DFT results

At the DFT-PBE level, TiSrO3 in No. 194 shows a hole effective mass (harmonic mean over directions) of 1.436 m_e. According to DFT-r2SCAN, AlCo2Ta in No. 123 has a wavenumber of the lowest-lying optical phonon at the Brillouin zone centre (negative if imaginary) of 145.7 cm^-1. At the HSE06@PBE level, Ga3InSe3S in No. 156 (-1.2% biaxial strain in the (0001) plane) shows a calculated minimum direct energy gap of 1.786 eV. According to DFT-PBEsol, MnTe in No. 225 (+0.5% biaxial strain in the (111) plane) (remark: not the ground state) has a cell parameter a of 5.600 Å, a mass per unit volume of 6.905 g/cc, a mean NN distance of 2.800 Å, a minimum distance from Te to its nearest neighbors of 2.800 Å, a maximum first-shell bond length around tellurium of 2.800 Å and a perpendicular strain ε⊥ along the (111) normal of -0.485 %. When unstrained MnTe (hexagonal, P63/mmc) is measured, the density is 6 g/cm³ (298 K). According to DFT-PBEsol, cubic TaC (remark: without LO-TO splitting) has a highest-frequency Γ mode without LO–TO splitting of 566 cm^-1. At the DFT-PBE level, Tl3ClBr2 in No. 187 (+1.2% biaxial strain in the (0001) plane) shows a wavenumber of the lowest-lying optical phonon at the Brillouin zone centre (negative if imaginary) of 14.25 cm^-1. According to DFT-PBE, VTiSi4 in No. 38 (+3% uniaxial strain along [001]) has a maximum first-shell bond length around silicon of 3.108 Å and a mean lateral strain ε_lat of -0.571 %. At the r²SCAN+rVV10 level, Si2SeCTe5 in No. 156 shows a calculated Eg of 0.00 eV. According to DFT-PBE, TiRuBi2O6 in No. 123 has a total magnetic moment per atom of 0.04 μ_B/atom. At the DFT-HSE06 level, a nanosheet of Sn2TiZrS8 shows an electron affinity of 5.48 eV. According to PET-MAD-S 1.6 (machine-learned potential), Zr2Si3C5 in R3m has a ΔHf of -0.09 eV per atom. According to TPSS, VTiHfN3 in No. 164 (P-3m1 order with 33% unlike pairs) (remark: doubtful: it includes the strain energy of another functional's geometry) has an E − E(P3m1 ordering) of -1.515 meV/atom. According to r²SCAN+rVV10, ordered TiSi0.5Ge0.5 in No. 12 (-3.6% biaxial strain in the (001) plane) has a calculated Eg of 0.00 eV. According to DFT-r2SCAN, TiNi4Si3 in No. 146 has a V/N of 11.7 Å^3/atom. At the DFT (LDA) level, ordered Ga0.25Al0.75N in No. 215 (+5.4% shear strain between [001] and [110]) shows a wavenumber of the lowest-lying optical phonon at the Brillouin zone centre (negative if imaginary) of 244.4 cm^-1. According to DFT-PBEsol, TiZr2N3 in No. 12 has a DOS near EF (about ±0.4 eV) of 0.346 states/eV per atom and an E − E(P21/m ordering) of -4.484 meV/atom. According to DFT (LDA), B19 IrW in No. 51 (remark: doubtful: it includes the strain energy of another functional's geometry) has a ΔHf of -0.31 eV per atom. According to PBEsol+D3(BJ), BeCl2 in No. 164 has a relative energy E_rel (reference: Ibam structure) of 12.29 meV/atom. According to DFT-r2SCAN, fcc Al has a DOS near EF (about ±0.2 eV) of 0.349 states/eV per atom, a ⟨vF⟩ of 15.40 10⁵ m/s, a Hill shear modulus of 45.03 GPa, a modulus of elasticity (Hill average) of 116.2 GPa, a stiffness matrix element C11 of 144.7 GPa and a stiffness matrix element C12 of 66.58 GPa. Experimentally, Al (Fm-3m) has a shear modulus of 24.5 GPa (commercial purity, 99.0% Al), a Young's modulus of 70 GPa (bulk), a C11 of 108.2 GPa (single crystal, 293 K, isothermal) and a C12 of 60.7 GPa (300 K). According to DFT-PBEsol, GaVScAs in No. 31 has a cell parameter a of 3.723 Å, a length of lattice vector b of 6.710 Å, a lattice parameter c of 5.161 Å, a mass per unit volume of 6.195 g/cc, a mean NN distance of 2.556 Å and a maximum first-shell bond length around arsenic of 3.217 Å. According to HSE06@PBE, K2NiF4-type PbBa2O4 (+5.4% shear strain between [001] and [110]) has a calculated minimum direct energy gap of 2.809 eV. According to HSEsol, Cu5Na3O4 in No. 8 (-0.8% biaxial strain in the (001) plane) has a calculated minimum direct energy gap of 2.222 eV. According to DFT-r2SCAN, RhPtPb4 in I422 has a calculated Eg of 0.00 eV. According to DFT-PBEsol, Na3V6N11 in P4bm (+3.6% biaxial strain in the (100) plane, other dimensions held) has a hole effective mass (harmonic mean over directions) of 1.962 m_e, a strain-induced change in total energy of 14.18 meV/atom and an average in-plane stress (tensile positive) of 4.506 GPa.